Computed values

At the RPBE at r²SCAN's lattice level, Sc on Al's site next to interstitial H in wurtzite AlN (space group P63mc) (charge -1, Cs symmetry) shows a mean distance from H to 2 Al neighbours (for the defect's H) of 1.786 Å. According to HSE06 at r²SCAN's lattice, Hᵢ in α-Al₂O₃ (space group R3̄c) (S₆-symmetric defect with net charge -1) has a mean distance from H to 2 Al neighbours (for the defect's H) of 1.653 Å.